{"formula": "(101)-oriented alpha-cristobalite SiO₂ with 4.9 Q3 Si-OH surface sites per nm²", "case": "band of the C-H stretch of CH bonded to two C and Hf (5 modes per cell) at the reacting site after the step O-Hf(C5H5)(NMe2)2* → O-HfH(C5H5)(NMe2)* + MeN=CH2 (earlier: HfCp(NMe2)3 binds at O-H and loses NMe2 as HNMe2), 1.6 nm² per periodic cell", "xc": "PBEsol", "remark": "the product may have lower forms", "mean length of the stretching bonds [Å]": 1.091}
{"formula": "H-saturated Si(100)-2×1 (two H per dimer, one on each Si)", "case": "band of the Si-Si stretch of Si bonded to three C and Si (mixed with the motion of the slab's own bonds; one mode per cell) at the reacting site after the step Si-H* + SiMe3(NMe2) → Si-SiMe3* + HNMe2, 1.2 nm² per periodic cell", "xc": "rev-vdW-DF2", "remark": "the product may have lower forms", "mean length of the stretching bonds [Å]": 2.384}
{"formula": "hydroxylated α-Al₂O₃(0001) (15.3 bridging OH/nm²)", "case": "band of the antisymmetric N-C stretch of CH3 bonded to N (mixed with the bend of OH bonded to two Al; rock of CH3 bonded to N; one mode per cell) at the reacting site after the step O-H* + SiMe2(NMe2)2 → O-SiMe2(NMe2)* + HNMe2, 1.4 nm² per periodic cell", "xc": "PBEsol", "remark": "the product may have lower forms", "mean length of the stretching bonds [Å]": 1.453}
{"formula": "hydroxylated monoclinic HfO2(-111), with 2.3 terminal OH and 2.3 bridging OH per nm²", "case": "band of the symmetric N-C stretch of CH3 bonded to N (mixed with the rock of CH3 bonded to N; one mode per cell) at the reacting site after the step O-H* + SiMe2(NMe2)2 → O-SiMe2(NMe2)* + HNMe2, 1.3 nm² cell", "xc": "rev-vdW-DF2", "remark": "the product may have lower forms", "mean length of the stretching bonds [Å]": 1.491}
{"formula": "(0001)-oriented β-Si₃N₄ with 6.0 NH₂ and 6.0 NH surface species per nm²", "case": "band of the C-H stretch of CH3 bonded to N (the highest in wavenumber of 3 such; one mode per cell) at the reacting site after the step N-H* + HfCp(NMe2)3 → N-Hf(C5H5)(NMe2)2* + HNMe2, 1.5 nm² per periodic cell", "xc": "rev-vdW-DF2", "remark": "the product may have lower forms", "mean length of the stretching bonds [Å]": 1.095}